{"formula": "rhombohedral Y7CuI12", "sg": "R-3, #148", "xc": "r²SCAN+rVV10", "remark": "the magnetic order is undecided", "largest atomic moment [μB]": 0.14, "magnetisation [T]": 0.01, "size of the spin polarisation at Fermi level [%]": 8}
{"formula": "rhombohedral ordered Hf1.5Zr0.5C", "sg": "R-3m, #166", "xc": "r2SCAN", "volume [Å³ per atom]": 16.6}
{"formula": "rhombohedral Hf4TaC5", "sg": "R-3m, #166", "xc": "r2SCAN", "shear modulus [GPa]": 209, "Young's modulus [GPa]": 497}
{"formula": "tetragonal Ag2HgSiS4(001) slab", "sg": "I-42m, #121", "xc": "r2SCAN", "surface energy [J/m²]": 0.31}
{"formula": "monoclinic RbNdW2O8", "sg": "C2/c, #15", "xc": "r2SCAN", "volume [Å³ per atom]": 14.1}
{"formula": "tetragonal Fe5Pd7", "sg": "P4/mmm, #123", "xc": "r2SCAN", "energy of formation [eV per atom]": -0.13}
{"formula": "LuRh", "sg": "Pm-3m", "case": "(110) surface", "xc": "r2SCAN", "adsorption energy of H by r2SCAN [eV]": -0.95, "adsorption energy of S by r2SCAN [eV]": -2.585, "adsorption energy of H less that of S by r2SCAN [eV]": 1.64}
{"formula": "orthorhombic TlTiWO5F", "sg": "Ima2, #46", "xc": "the Bethe-Salpeter equation (on r²SCAN's bands)", "binding energy of the lowest singlet exciton by the Bethe-Salpeter equation [eV]": 0.945, "height of the first bright exciton above the lowest singlet [meV]": 90, "separation of the lowest singlet from the first that isn't dark [meV]": 81, "total oscillator strength of the first bright exciton [per nm³]": 0.11, "best-polarised oscillator strength of the first bright exciton [per nm³]": 0.3}